Crystal	Space group	Method	E_form [eV atom⁻¹]	experiment
Al₃NiHf₅	P6₃/mcm	DFT-r2SCAN	-0.33	-
TiPbO₄	I4₁md	r2SCAN+rVV10	-2.13	-
NiZr₂As₂	P6₃/mmc	r2SCAN+rVV10	-1.16	-
ordered In₀.₈₇₅Al₀.₁₂₅As	F-43m	HSE06+D3	-0.31	-
SrMg8Ag4	I4/mmm	DFT-r2SCAN	-0.16	-
CrMo₇	R-3m	DFT-r2SCAN	0.06	-
Sc6Ga2O	Fm-3m	r2SCAN+rVV10	-1.07	-
AlMnZr	Amm2	DFT-r2SCAN	-0.42	-
TaGa₁₆Bi₇S₃₂	I4	r2SCANh	-0.72	-
TlHP₂O₇	P2₁/c	r2SCAN+rVV10	-1.83	-
Mo₇FeBa₂₄O₄₈	P1	DFT-r2SCAN	-2.75	-
Ca(N3)2	Fddd	r2SCAN+rVV10	-0.27	formation enthalpy = 3.5 kcal/mol, or 0.0217 eV/atom (298 K)
ordered BaHf₀.₁₂₅Ti₀.₈₇₅O₃	I4mm	r2SCAN+rVV10	-3.51	-
AuKS	Cmcm	r2SCAN+rVV10	-0.84	-
GaMg₃Ba	P2₁/m	DFT-r2SCAN	-0.20	-
ordered Ba₀.₈₇₅Sr₀.₁₂₅As₂S₄	P1	HSEsol	-0.80	-
Y2ReC2	Pnma	r2SCAN+rVV10	-0.56	-
HfBiSrKO₆	F-43m	DFT-r2SCAN	-2.45	-
ordered Ba₀.₈₇₅Sr₀.₁₂₅SnO₂	P1	r2SCANh	-2.18	-
InCdAgSe₃	C222₁	r2SCAN+rVV10	-0.57	-
Sr2GeSe4	Pnma	DFT-r2SCAN	-1.49	-
NiV₃Zr₂	P6₃/mmc	DFT-r2SCAN	-0.12	-
IrPrCl	P-3m1	r2SCAN+D4	-1.59	-
Be₄MoTa	P-3m1	DFT-r2SCAN	-0.28	-